Relaxed structures from a DFT study of interstitial H in amorphous In-Sb oxide (In:Sb = 5:1)

They can include metastable forms and reference structures, such as a clean host or a free molecule. Learned potentials proposed many of the starting structures, and made any amorphous part.

A periodic cell (HIn50O100Sb10, charge +1), relaxed in r2SCAN:
161
Lattice="12.7614 0 0 0 12.7614 0 0 0 12.7614" pbc="T T T"
O 7.266 8.163 0.209
O 9.112 11.147 0.192
O 2.841 11.848 0.24
In 5.026 2.348 0.581
O 9.201 1.636 0.747
In 7.507 12.45 0.85
O 3.96 9.489 0.932
Sb 1.491 6.388 1.045
H 6.859 7.789 1.048
In 8.837 9.316 0.967
In 1.251 0.614 1.149
O 2.837 2.277 1.14
O 12.012 11.942 1.075
In 4.721 5.957 1.165
O 12.35 1.98 1.395
In 11.266 7.206 1.484
O 5.461 0.452 1.597
O 10.89 5 1.6
O 8.034 5.067 1.572
O 1.435 9.819 1.606
In 4.56 11.372 1.681
In 10.766 0.669 1.941
O 1.102 4.65 1.906
O 6.424 2.803 2.005
O 3.065 7.064 1.976
In 8.47 3.098 2.134
O 9.273 7.651 2.205
O 0.428 7.281 2.422
O 6.068 7.268 2.358
O 6.609 10.649 2.364
O 11.305 9.228 2.575
O 8.402 0.146 2.717
In 12.063 3.735 2.751
O 4.156 4.664 2.755
In 12.703 10.785 2.83
In 2.509 3.372 2.911
O 1.347 12.444 3.017
In 2.622 8.867 3.077
O 8.988 10.278 3.086
O 10.255 2.44 3.181
In 7.827 6.274 3.24
In 5.672 1.623 3.509
In 5.871 8.939 3.618
O 4.167 10.266 3.566
O 3.515 1.67 3.946
Sb 9.91 8.766 3.867
Sb 7.653 11.512 3.866
O 11.443 12.261 3.868
O 0.672 2.714 3.954
O 7.723 2.445 4.232
O 10.876 7.155 4.294
O 0.899 9.369 4.444
O 6.068 12.582 4.408
O 8.138 7.995 4.474
In 0.425 0.746 4.597
O 12.522 5.243 4.555
O 6.311 5.446 4.578
In 4.191 5.578 4.614
In 0.242 7.314 4.587
O 8.816 4.851 4.684
O 3.026 7.434 4.69
In 9.497 1.423 4.878
O 6.825 10.231 5.101
O 5.405 2.941 5.215
O 2.778 4.026 5.153
Sb 7.171 3.924 5.368
O 10.535 9.675 5.433
O 8.723 12.24 5.353
O 5.489 8.073 5.575
In 10.588 5.561 5.732
In 4.868 11.398 5.684
O 11.376 1.238 5.842
Sb 3.543 2.267 5.816
In 0.669 3.867 5.858
In 11.1 11.682 6.054
O 0.573 12.115 6.192
O 3.415 9.964 6.258
O 1.612 1.905 6.359
In 7.427 8.334 6.424
O 4.053 0.494 6.522
Sb 3.754 8.01 6.528
In 1.259 10.137 6.481
O 8.926 2.432 6.7
O 4.088 6.094 6.717
O 11.517 4.028 6.777
O 12.169 7.151 6.765
O 9.383 6.846 6.889
O 1.782 8.068 7.002
O 6.94 4.138 7.234
In 10.624 8.594 7.351
O 8.671 9.743 7.418
In 7.812 11.839 7.366
O 12.045 10.169 7.497
In 10.814 2.28 7.623
O 3.983 2.994 7.558
O 1.292 5.058 7.565
O 5.776 11.072 7.558
O 9.931 12.537 7.591
O 6.833 0.983 7.726
In 1.208 0.417 8.006
Sb 7.774 2.631 8.32
In 3.396 4.867 8.269
Sb 0.682 6.928 8.264
O 7.252 7.526 8.34
O 4.434 8.452 8.328
O 1.987 10.95 8.438
In 4.771 1.221 8.524
In 8.747 6.046 8.805
O 12.473 2.248 8.882
O 9.035 4.027 8.895
In 4.05 10.455 8.861
O 2.739 0.973 9.235
O 2.366 6.785 9.176
In 0.486 4.088 9.417
O 9.852 7.84 9.416
O 12.479 12.527 9.448
O 8.988 1.539 9.532
O 6.2 2.683 9.486
O 12.242 5.893 9.473
O 0.024 8.347 9.47
In 8.32 9.26 9.455
In 0.194 10.438 9.547
O 8.222 11.385 9.524
In 10.244 12.172 9.557
O 4.744 5.534 9.719
In 5.744 7.35 9.728
O 4.791 12.248 9.883
O 2.469 4.177 10.071
O 6.411 9.373 10.325
O 10.872 10.336 10.331
O 7.348 5.975 10.567
In 6.62 11.814 10.694
In 6.026 4.232 10.791
In 11.388 7.507 10.89
In 12.264 1.485 10.95
In 3.062 6.449 11.027
O 3.524 9.93 11.021
In 3.141 0.16 11.137
O 10.471 0.352 11.421
O 10.64 2.927 11.36
Sb 9.034 1.878 11.532
O 4.158 1.992 11.511
O 0.328 3.529 11.484
O 7.445 0.702 11.744
O 10.181 5.938 11.662
O 0.646 10.418 11.659
O 1.33 1.06 11.839
O 7.905 3.463 11.805
O 4.862 7.201 11.849
In 2.363 3.178 11.954
In 5.426 9.186 12.205
In 11.215 10.78 12.335
In 11.524 4.492 12.428
In 8.32 5.527 12.354
O 1.966 7.874 12.362
O 10.73 8.648 12.645
Sb 2.276 9.85 12.579
O 6.048 11.181 12.576
O 5.29 4.386 12.688
O 2.694 5.27 12.693
O 12.618 6.388 12.662

A periodic cell (HIn50O100Sb10, charge +1), relaxed in HSE06:
161
Lattice="12.7614 0 0 0 12.7614 0 0 0 12.7614" pbc="T T T"
O 7.268 8.234 0.234
O 9.149 11.144 0.211
O 2.866 11.88 0.184
In 5.004 2.366 0.628
O 9.238 1.65 0.761
In 7.509 12.401 0.849
O 3.97 9.54 0.894
Sb 1.484 6.399 1.029
In 8.876 9.313 0.955
In 1.253 0.678 1.139
O 2.823 2.333 1.125
H 6.869 7.835 1.053
O 11.997 11.964 1.081
In 4.718 5.986 1.165
O 12.355 2.007 1.418
In 11.278 7.225 1.47
O 5.426 0.45 1.591
O 8.094 5.026 1.579
O 10.946 5.024 1.604
O 1.475 9.894 1.63
In 4.564 11.37 1.702
In 10.788 0.697 1.948
O 1.13 4.671 1.885
O 3.052 7.088 1.946
O 6.416 2.784 2.048
In 8.459 3.047 2.171
O 9.3 7.661 2.202
O 0.432 7.306 2.397
O 6.083 7.271 2.364
O 6.581 10.654 2.361
O 11.31 9.254 2.605
O 8.343 0.131 2.703
In 12.081 3.749 2.745
O 4.13 4.714 2.758
In 12.707 10.823 2.819
In 2.515 3.397 2.913
O 1.316 12.507 2.995
In 2.604 8.856 3.086
O 8.945 10.261 3.086
O 10.251 2.411 3.214
In 7.83 6.267 3.211
In 5.661 1.589 3.522
O 4.155 10.223 3.545
In 5.856 8.925 3.631
O 3.507 1.698 3.938
Sb 9.9 8.782 3.862
Sb 7.617 11.505 3.857
O 11.454 12.268 3.892
O 0.667 2.737 3.962
O 7.736 2.426 4.276
O 10.863 7.18 4.298
O 6.016 12.545 4.391
O 12.542 5.282 4.527
O 8.155 7.968 4.466
O 0.91 9.347 4.458
In 0.417 0.767 4.612
O 6.299 5.447 4.571
In 4.186 5.582 4.636
In 0.207 7.336 4.56
O 8.787 4.854 4.678
O 3.057 7.435 4.709
In 9.509 1.391 4.919
O 2.782 4.029 5.144
O 6.804 10.215 5.079
O 5.397 2.941 5.189
Sb 7.143 3.921 5.338
O 8.66 12.246 5.333
O 10.498 9.683 5.435
O 5.5 8.052 5.602
In 10.567 5.583 5.688
In 4.867 11.378 5.711
Sb 3.535 2.274 5.804
In 0.69 3.916 5.835
O 11.376 1.197 5.907
In 11.142 11.663 6.072
O 3.427 9.931 6.246
O 0.613 12.091 6.173
O 1.615 1.911 6.347
In 7.444 8.238 6.412
O 4.063 0.504 6.487
Sb 3.765 7.991 6.546
In 1.28 10.106 6.493
O 11.513 4.05 6.665
O 8.96 2.33 6.764
O 4.066 6.077 6.75
O 12.178 7.193 6.757
O 9.401 6.831 6.9
O 1.819 8.059 7.074
O 6.987 4.076 7.199
In 10.611 8.6 7.336
O 8.618 9.674 7.409
In 7.808 11.79 7.361
O 4.005 2.995 7.523
O 1.267 5.086 7.546
O 12.067 10.141 7.483
In 10.837 2.385 7.616
O 5.757 11.075 7.577
O 9.887 12.361 7.581
O 6.843 0.946 7.779
In 1.236 0.384 7.973
Sb 7.788 2.6 8.333
In 3.376 4.843 8.316
Sb 0.656 6.929 8.26
O 7.244 7.432 8.321
O 4.403 8.417 8.358
O 2.001 10.915 8.437
In 4.779 1.208 8.479
In 8.768 6.021 8.814
O 12.414 2.32 8.908
O 9.066 4.007 8.851
In 4.056 10.43 8.905
O 2.775 0.904 9.183
O 2.258 6.63 9.276
In 0.491 4.129 9.43
O 12.186 5.897 9.425
O 9.828 7.847 9.421
In 8.266 9.224 9.43
O 12.496 12.552 9.39
O 6.198 2.71 9.459
O 0.036 8.342 9.489
In 0.204 10.448 9.546
O 8.215 11.335 9.546
In 10.243 12.171 9.547
O 8.965 1.527 9.569
In 5.766 7.288 9.726
O 4.675 5.546 9.799
O 2.456 3.875 9.925
O 4.793 12.244 9.906
O 6.388 9.275 10.3
O 10.926 10.374 10.339
O 7.34 5.908 10.574
In 6.64 11.894 10.676
In 5.962 4.202 10.813
In 12.273 1.52 10.919
In 11.369 7.514 10.878
O 3.509 9.813 11.007
In 3.149 0.249 11.125
In 3.068 6.768 11.082
O 10.499 0.371 11.391
O 10.643 2.936 11.398
O 4.179 2.043 11.538
O 0.332 3.581 11.493
Sb 9.06 1.867 11.552
O 10.175 5.95 11.686
O 0.674 10.47 11.658
O 7.494 0.691 11.78
O 1.323 1.101 11.833
O 7.896 3.418 11.79
In 2.376 3.254 11.926
O 4.898 7.22 11.931
In 5.455 9.215 12.195
In 8.331 5.426 12.338
In 11.234 10.801 12.335
In 11.534 4.516 12.432
O 1.916 7.965 12.417
O 6.09 11.188 12.528
O 2.658 5.362 12.58
O 10.757 8.664 12.641
Sb 2.288 9.922 12.59
O 5.309 4.39 12.734
O 12.622 6.414 12.655

A periodic cell (HIn50O100Sb10, charge -1), relaxed in r2SCAN:
161
Lattice="12.7614 0 0 0 12.7614 0 0 0 12.7614" pbc="T T T"
O 2.855 11.815 0.022
O 5.266 4.222 0.116
O 9.171 11.096 0.235
In 4.821 2.206 0.633
O 9.296 1.512 0.653
In 8.703 9.173 0.745
O 4.007 9.498 0.805
In 7.721 12.597 0.855
O 2.654 2.465 1.035
Sb 1.447 6.38 0.983
In 1.294 0.693 1.126
O 12.055 11.938 1.093
In 4.729 5.923 1.202
H 6.841 9.12 1.242
O 12.349 1.998 1.365
O 7.901 5.048 1.484
O 10.817 5.038 1.484
In 11.242 7.231 1.511
O 6.675 1.835 1.59
In 4.614 11.362 1.597
O 1.561 9.902 1.68
O 4.415 0.58 1.9
In 8.399 3.047 1.87
O 1.069 4.675 1.863
In 10.829 0.664 1.965
O 3.029 6.989 1.97
O 9.213 7.64 2.147
O 6.643 11.506 2.293
O 0.401 7.306 2.371
O 5.992 7.111 2.527
O 11.284 9.271 2.642
In 11.998 3.761 2.666
O 4.22 4.537 2.762
In 0.004 10.797 2.841
O 8.804 0.188 2.914
In 2.457 3.395 2.918
O 8.732 10.178 3.038
O 1.343 12.518 2.987
O 10.232 2.544 3.068
In 2.729 8.817 3.077
In 7.827 6.19 3.236
In 5.557 1.518 3.456
O 4.352 10.136 3.467
In 5.928 8.732 3.81
Sb 9.808 8.801 3.835
O 7.633 2.567 3.931
O 0.591 2.759 3.931
Sb 7.69 11.616 3.911
O 11.531 12.22 3.922
O 3.366 1.706 3.992
O 10.781 7.169 4.236
O 12.489 5.309 4.507
In 0.118 7.392 4.534
O 8.101 7.926 4.512
O 0.987 9.335 4.46
In 0.442 0.776 4.607
In 4.28 5.484 4.643
O 6.213 12.744 4.648
In 9.431 1.416 4.691
O 8.844 4.837 4.712
O 6.366 5.368 4.656
O 3.322 7.434 4.673
O 6.769 10.264 4.991
O 2.759 4.057 5.144
O 5.406 2.864 5.151
Sb 7.24 3.805 5.382
O 10.439 9.662 5.439
O 8.769 12.175 5.443
In 10.568 5.589 5.717
In 4.94 11.376 5.721
O 11.242 1.252 5.823
Sb 3.524 2.278 5.822
In 0.648 3.923 5.8
O 5.655 8.02 5.816
In 11.075 11.689 6.043
O 3.5 9.877 6.22
O 0.592 12.125 6.201
O 1.563 1.958 6.347
O 8.656 2.444 6.441
O 4.008 0.458 6.465
In 1.342 10.128 6.525
Sb 3.838 7.928 6.579
In 7.593 8.057 6.594
O 11.495 4.034 6.718
O 12.165 7.22 6.721
O 4.088 5.999 6.776
O 9.394 6.797 6.973
O 1.856 8.002 7.022
O 6.81 4.077 7.237
In 10.617 8.635 7.413
In 7.837 11.701 7.44
O 4.036 2.957 7.542
O 1.273 5.082 7.491
O 12.076 10.174 7.483
In 10.637 2.362 7.567
O 8.631 9.633 7.553
O 5.776 11.053 7.622
O 9.916 12.476 7.638
O 6.816 0.89 7.765
In 1.084 0.52 7.965
Sb 0.68 6.898 8.223
Sb 7.67 2.602 8.279
In 4.747 1.092 8.448
In 3.395 4.812 8.385
O 4.416 8.265 8.427
O 2.074 10.787 8.462
O 9.151 3.923 8.6
O 7.378 7.419 8.573
O 12.362 2.208 8.788
In 8.99 5.955 9.037
In 4.144 10.278 9.008
O 2.727 0.855 9.097
In 0.402 4.069 9.3
O 12.131 5.873 9.327
O 2.214 6.512 9.344
O 8.953 1.542 9.429
O 9.972 7.869 9.401
O 6.17 2.624 9.512
O 0.122 8.313 9.481
O 12.526 12.485 9.452
In 0.291 10.411 9.574
O 8.248 11.243 9.637
In 10.285 12.039 9.56
O 2.359 3.669 9.777
In 5.814 7.168 9.843
In 8.272 9.099 9.753
O 4.728 12.182 9.926
O 4.622 5.469 9.954
O 6.146 9.419 10.31
O 10.975 10.27 10.378
O 7.301 5.648 10.487
In 6.586 11.787 10.695
In 12.252 1.49 10.886
In 11.448 7.533 10.895
O 3.276 9.422 10.903
In 3.064 0.265 11.04
In 5.945 4.047 10.953
In 3.101 7.083 11.072
O 10.634 2.909 11.245
O 10.47 0.345 11.328
O 10.097 5.86 11.318
Sb 9.037 1.855 11.44
O 0.276 3.604 11.401
O 4.13 2.053 11.463
O 7.497 0.655 11.654
O 0.629 10.415 11.703
O 1.288 1.102 11.809
In 2.333 3.35 11.84
O 7.969 3.425 11.902
O 7.958 8.031 11.869
O 5.026 7.174 12.036
In 11.428 4.521 12.301
In 8.276 5.824 12.315
In 5.796 9.097 12.412
In 11.239 10.739 12.394
O 2.649 5.441 12.477
O 1.791 7.955 12.498
O 12.541 6.374 12.604
Sb 2.287 9.89 12.585
O 6.034 11.27 12.599
O 10.804 8.608 12.67

A periodic cell (HIn50O100Sb10, charge -1), relaxed in HSE06:
161
Lattice="12.7614 0 0 0 12.7614 0 0 0 12.7614" pbc="T T T"
O 5.25 4.223 0.098
O 9.197 11.067 0.243
In 4.815 2.208 0.63
O 9.278 1.513 0.661
In 8.706 9.161 0.751
O 4.016 9.514 0.75
In 7.766 12.567 0.842
O 2.646 2.476 1.038
Sb 1.442 6.388 0.988
In 1.285 0.724 1.127
O 12.014 11.929 1.11
In 4.707 5.924 1.191
H 6.839 9.12 1.258
O 12.34 1.993 1.391
O 7.962 5.026 1.495
O 10.865 5.043 1.489
In 11.25 7.233 1.505
O 6.645 1.877 1.627
In 4.643 11.35 1.56
O 1.574 9.928 1.674
O 4.418 0.562 1.871
In 8.394 3.02 1.916
O 1.075 4.69 1.875
In 10.82 0.669 1.974
O 3.019 7.006 1.959
O 9.235 7.647 2.157
O 6.66 11.537 2.273
O 0.395 7.313 2.364
O 5.999 7.098 2.519
In 12.005 3.75 2.664
O 11.291 9.275 2.676
O 4.186 4.572 2.761
In 0.002 10.812 2.835
O 8.817 0.174 2.92
In 2.452 3.408 2.918
O 1.307 12.55 2.974
O 10.235 2.528 3.091
In 2.719 8.824 3.067
O 8.725 10.174 3.051
In 7.818 6.186 3.23
In 5.529 1.49 3.447
O 4.36 10.098 3.4
In 5.903 8.711 3.811
Sb 9.803 8.804 3.84
O 0.584 2.772 3.948
Sb 7.679 11.613 3.902
O 3.362 1.725 3.986
O 7.66 2.538 3.974
O 11.547 12.216 3.964
O 10.778 7.185 4.257
O 12.512 5.346 4.519
In 0.102 7.414 4.528
O 8.108 7.913 4.507
O 0.996 9.328 4.461
In 0.433 0.784 4.618
O 6.351 5.335 4.632
In 4.271 5.497 4.64
O 6.186 12.721 4.62
In 9.436 1.39 4.722
O 8.82 4.845 4.732
O 3.358 7.453 4.663
O 6.743 10.263 4.952
O 5.407 2.841 5.137
O 2.772 4.057 5.144
Sb 7.228 3.794 5.372
O 10.405 9.66 5.448
O 8.726 12.177 5.438
In 10.563 5.606 5.701
In 4.956 11.383 5.746
Sb 3.528 2.285 5.814
In 0.668 3.96 5.795
O 5.666 8.014 5.817
O 11.223 1.233 5.881
In 11.09 11.673 6.062
O 3.508 9.883 6.186
O 0.613 12.135 6.212
O 1.571 1.973 6.339
O 4.024 0.478 6.456
O 8.681 2.425 6.48
In 1.353 10.131 6.528
Sb 3.845 7.941 6.566
In 7.602 8.025 6.584
O 11.505 4.062 6.673
O 12.179 7.241 6.743
O 4.072 6.016 6.766
O 9.409 6.794 6.981
O 1.874 8.008 7.022
O 6.814 4.037 7.214
In 10.616 8.635 7.414
In 7.833 11.671 7.446
O 4.024 2.962 7.531
O 1.277 5.097 7.503
O 12.086 10.163 7.463
In 10.643 2.446 7.559
O 8.606 9.593 7.558
O 5.78 11.048 7.627
O 9.883 12.342 7.645
O 6.816 0.88 7.793
In 1.072 0.552 7.956
Sb 0.694 6.916 8.227
Sb 7.674 2.586 8.278
In 4.742 1.103 8.439
In 3.402 4.824 8.381
O 4.423 8.285 8.399
O 2.074 10.756 8.463
O 9.132 3.935 8.597
O 7.363 7.38 8.554
O 12.348 2.256 8.793
In 8.967 5.959 9.033
In 4.125 10.271 9.022
O 2.725 0.836 9.082
In 0.429 4.09 9.321
O 12.169 5.884 9.337
O 2.227 6.535 9.345
O 8.954 1.562 9.438
O 9.95 7.868 9.412
O 12.521 12.507 9.424
O 6.177 2.643 9.504
O 0.109 8.321 9.476
In 0.288 10.424 9.57
In 10.264 12.035 9.576
In 8.239 9.078 9.727
O 8.224 11.212 9.658
O 2.374 3.695 9.789
In 5.798 7.164 9.827
O 4.651 5.46 9.923
O 4.725 12.178 9.922
O 6.146 9.347 10.313
O 11.001 10.297 10.387
O 7.311 5.669 10.508
In 6.577 11.806 10.695
In 12.242 1.499 10.87
In 5.968 4.067 10.945
In 11.444 7.524 10.886
O 3.245 9.41 10.885
In 3.042 0.275 11.03
In 3.078 7.109 11.085
O 10.458 0.368 11.31
O 10.637 2.906 11.292
O 10.114 5.859 11.34
Sb 9.038 1.863 11.443
O 0.285 3.601 11.406
O 4.099 2.039 11.481
O 7.518 0.643 11.666
O 0.636 10.417 11.7
O 1.257 1.085 11.814
In 2.341 3.367 11.846
O 7.964 3.417 11.868
O 7.961 8.002 11.915
O 4.997 7.164 12.035
In 11.447 4.53 12.306
In 8.294 5.82 12.324
In 5.819 9.062 12.413
In 11.258 10.71 12.404
O 2.633 5.455 12.479
O 1.788 7.969 12.514
O 12.557 6.377 12.605
Sb 2.291 9.899 12.575
O 6.076 11.23 12.58
O 10.822 8.596 12.666
O 2.864 11.807 12.738

A periodic cell (In50O100Sb10), relaxed in r2SCAN:
160
Lattice="12.7614 0 0 0 12.7614 0 0 0 12.7614" pbc="T T T"
O 2.898 11.79 0.003
O 5.255 4.229 0.092
O 9.236 11.184 0.252
O 9.303 1.528 0.625
In 4.84 2.206 0.584
O 4.032 9.465 0.845
In 8.889 9.293 0.87
In 7.725 12.626 0.862
O 2.669 2.451 1.021
Sb 1.458 6.368 0.959
O 12.101 11.953 1.047
In 1.295 0.695 1.108
In 4.76 5.936 1.199
O 12.351 1.993 1.341
O 7.857 5.043 1.517
O 10.814 5.034 1.468
In 11.273 7.224 1.482
O 6.695 1.844 1.569
O 1.567 9.889 1.63
In 4.616 11.349 1.595
In 8.417 3.062 1.845
O 4.481 0.569 1.857
In 10.833 0.653 1.931
O 1.07 4.673 1.85
O 3.039 6.98 1.942
O 9.274 7.622 2.171
O 6.683 11.352 2.225
O 0.424 7.302 2.355
O 6.057 7.255 2.421
In 12.004 3.747 2.637
O 11.286 9.276 2.591
O 4.234 4.558 2.756
In 0.019 10.79 2.796
O 8.775 0.175 2.878
In 2.467 3.403 2.891
O 10.227 2.537 3.034
In 2.726 8.814 3.037
O 8.763 10.144 3.011
O 1.371 12.5 2.959
In 7.832 6.232 3.22
In 5.565 1.561 3.429
O 4.319 10.175 3.492
In 5.867 8.74 3.832
Sb 9.86 8.781 3.838
O 7.636 2.585 3.921
O 0.605 2.752 3.901
Sb 7.686 11.591 3.87
O 11.531 12.211 3.851
O 3.388 1.713 3.958
O 10.831 7.173 4.268
O 0.995 9.319 4.427
O 12.494 5.284 4.505
In 0.167 7.353 4.527
O 8.137 7.936 4.497
In 0.448 0.769 4.558
O 6.362 5.41 4.612
O 3.352 7.448 4.644
O 6.203 12.728 4.556
In 9.411 1.435 4.658
O 8.844 4.87 4.708
In 4.269 5.467 4.655
O 6.774 10.26 4.967
O 5.403 2.904 5.124
O 2.75 4.049 5.133
Sb 7.239 3.846 5.352
O 10.485 9.689 5.407
O 8.763 12.183 5.403
O 11.257 1.253 5.729
In 10.585 5.569 5.727
In 4.923 11.389 5.666
Sb 3.528 2.273 5.798
In 0.638 3.891 5.792
O 5.656 8.026 5.817
In 11.084 11.715 5.991
O 3.502 9.889 6.233
O 0.584 12.123 6.162
O 1.57 1.941 6.324
O 4.026 0.463 6.439
O 8.683 2.471 6.442
In 7.621 8.03 6.529
In 1.332 10.127 6.478
Sb 3.833 7.936 6.565
O 11.489 3.997 6.73
O 12.185 7.21 6.707
O 4.079 6.009 6.771
O 9.444 6.821 6.974
O 1.854 8.004 6.995
O 6.809 4.119 7.199
In 10.651 8.633 7.362
O 8.645 9.676 7.429
In 7.817 11.795 7.372
In 10.646 2.274 7.521
O 4.036 2.955 7.518
O 1.257 5.076 7.481
O 12.071 10.19 7.459
O 5.776 11.085 7.573
O 9.949 12.585 7.584
O 6.804 0.954 7.72
In 1.1 0.51 7.942
Sb 0.682 6.894 8.21
Sb 7.671 2.657 8.263
In 4.762 1.116 8.446
In 3.386 4.793 8.366
O 4.415 8.309 8.409
O 2.051 10.808 8.42
O 7.377 7.399 8.485
O 9.108 3.978 8.643
O 12.357 2.196 8.768
In 4.101 10.336 8.915
O 2.751 0.825 9.074
In 8.98 5.991 9.069
In 0.369 4.066 9.277
O 12.119 5.89 9.335
O 2.233 6.528 9.304
O 8.934 1.561 9.409
O 9.923 7.924 9.422
O 0.107 8.322 9.448
O 12.532 12.495 9.428
O 6.174 2.684 9.499
In 8.267 9.205 9.485
In 0.274 10.421 9.526
O 8.238 11.33 9.53
In 10.296 12.096 9.506
In 5.795 7.191 9.746
O 2.332 3.674 9.758
O 4.655 5.467 9.898
O 4.756 12.16 9.917
O 6.307 9.324 10.287
O 10.963 10.314 10.329
O 7.318 5.82 10.582
In 6.607 11.754 10.699
In 12.247 1.517 10.879
In 11.452 7.559 10.881
O 3.407 9.44 10.915
In 3.067 0.242 11.022
In 6.018 4.122 10.951
In 3.106 7.009 11.054
O 10.608 2.934 11.214
O 10.469 0.365 11.295
Sb 9.018 1.87 11.415
O 4.116 2.026 11.434
O 0.251 3.609 11.387
O 10.041 5.962 11.392
O 0.674 10.407 11.643
O 7.483 0.637 11.654
O 1.29 1.095 11.787
In 2.319 3.318 11.816
O 7.948 3.43 11.882
O 4.981 7.116 12.023
In 11.387 4.547 12.266
In 5.71 9.039 12.337
In 11.291 10.799 12.321
O 2.618 5.405 12.445
In 8.231 5.98 12.445
O 1.817 7.945 12.453
Sb 2.321 9.874 12.55
O 12.538 6.391 12.587
O 7.641 8.075 12.562
O 10.811 8.656 12.645
O 6.104 11.113 12.584

A periodic cell (HIn50O100Sb10, charge +1), relaxed in r2SCAN:
161
Lattice="12.7614 0 0 0 12.7614 0 0 0 12.7614" pbc="T T T"
O 12.518 6.226 0.044
O 2.889 11.757 0.244
O 9.495 11.189 0.377
O 9.255 1.486 0.616
In 4.823 2.49 0.705
In 7.244 0.39 0.935
O 4.057 9.424 0.93
In 1.248 0.517 1.136
Sb 1.454 6.261 1.058
In 8.175 9.732 1.144
O 12.172 11.87 1.067
O 2.708 2.256 1.157
In 4.831 5.975 1.208
O 12.328 1.815 1.374
O 10.548 4.516 1.409
O 7.797 5.291 1.382
In 11.324 7.449 1.431
In 8.674 3.362 1.536
O 5.195 0.451 1.627
O 1.505 9.737 1.599
O 6.71 2.421 1.724
In 4.492 11.303 1.816
In 10.728 0.504 1.897
O 1.008 4.59 1.991
O 3.053 6.903 1.983
O 9.244 7.811 2.044
O 0.448 7.261 2.431
O 6.024 7.315 2.384
O 6.561 10.457 2.463
In 11.96 3.538 2.62
O 11.361 9.28 2.592
O 8.3 0.081 2.696
O 4.239 4.459 2.678
In 2.433 3.331 2.938
In 0.066 10.754 2.865
O 1.438 12.403 3.044
O 10.16 2.315 3.064
In 2.619 8.71 3.078
O 9 10.371 3.094
In 7.818 6.34 3.16
In 5.685 1.691 3.511
O 4.092 10.188 3.595
Sb 9.888 8.796 3.784
In 5.781 8.85 3.757
O 11.485 12.174 3.827
O 3.516 1.654 3.943
O 0.58 2.674 3.948
Sb 7.579 11.506 3.905
O 10.787 7.135 4.188
O 7.602 2.425 4.266
O 5.946 12.55 4.309
O 8.124 8.041 4.407
O 6.331 5.478 4.508
O 0.935 9.277 4.452
In 0.426 0.704 4.579
O 8.815 4.863 4.625
O 12.428 5.225 4.561
In 4.227 5.425 4.59
In 0.12 7.288 4.578
O 3.263 7.376 4.646
In 9.42 1.459 4.8
O 2.705 4 5.11
O 5.307 3.089 5.151
O 6.785 10.256 5.171
Sb 7.176 3.961 5.321
O 8.658 12.28 5.35
O 10.503 9.64 5.399
In 10.552 5.52 5.719
O 5.603 8.021 5.705
In 4.856 11.395 5.745
O 11.325 1.169 5.766
Sb 3.522 2.252 5.811
In 0.602 3.84 5.83
In 11.109 11.65 5.994
O 3.473 9.87 6.242
O 0.62 12.072 6.17
O 1.6 1.886 6.341
In 7.552 8.239 6.436
O 4.039 0.482 6.524
Sb 3.82 7.917 6.532
In 1.329 10.086 6.469
O 8.927 2.453 6.676
O 4.117 5.992 6.716
O 12.158 7.122 6.746
O 11.472 3.973 6.802
O 9.364 6.838 6.878
O 1.827 7.961 6.927
O 6.917 4.148 7.184
In 10.647 8.594 7.347
O 8.675 9.732 7.436
O 12.079 10.154 7.447
In 7.823 11.83 7.398
O 1.297 5.008 7.531
In 10.804 2.151 7.581
O 3.993 2.947 7.552
O 5.772 11.121 7.623
O 9.956 12.486 7.571
O 6.806 0.993 7.693
In 1.268 0.387 7.973
Sb 0.736 6.86 8.21
Sb 7.743 2.653 8.274
In 3.447 4.807 8.311
O 4.422 8.361 8.348
O 7.264 7.503 8.386
O 2.09 10.879 8.414
In 4.797 1.189 8.559
O 12.5 2.166 8.808
In 8.789 6.057 8.89
In 4.165 10.372 8.942
O 8.927 4.047 8.961
O 2.781 0.911 9.242
O 2.391 6.695 9.194
O 8.984 1.52 9.4
In 0.46 4.024 9.357
O 12.26 5.863 9.443
O 9.867 7.883 9.371
O 0.095 8.312 9.364
O 12.555 12.464 9.411
O 6.231 2.716 9.519
In 8.231 9.203 9.463
In 0.315 10.389 9.504
In 10.353 12.008 9.493
O 8.287 11.316 9.59
In 5.711 7.272 9.722
O 4.783 5.426 9.814
O 2.435 4.079 10.023
O 4.83 12.216 9.983
O 6.243 9.44 10.212
O 11.048 10.275 10.355
O 7.366 6.047 10.628
In 11.455 7.502 10.772
In 6.647 11.707 10.761
In 12.277 1.414 10.886
In 6.276 4.226 10.934
In 3.103 6.332 11.061
O 3.619 9.808 11.052
In 3.16 0.129 11.17
O 10.662 2.851 11.16
O 10.439 0.284 11.299
Sb 9.063 1.82 11.381
O 0.266 3.495 11.438
O 10.106 6.017 11.524
O 7.47 0.655 11.636
O 4.117 1.958 11.591
O 0.818 10.37 11.603
O 1.318 0.993 11.82
In 2.285 3.102 11.902
O 4.898 7.139 11.913
O 8.041 3.385 11.952
In 11.355 4.485 12.24
In 5.527 9.11 12.216
H 9.219 11.679 12.35
O 1.949 7.767 12.377
In 11.518 10.585 12.371
In 8.316 6.428 12.467
O 7.584 8.387 12.487
O 11.069 8.583 12.501
Sb 2.373 9.743 12.584
O 5.247 4.381 12.705
O 2.596 5.144 12.674
O 6.495 11.059 12.74
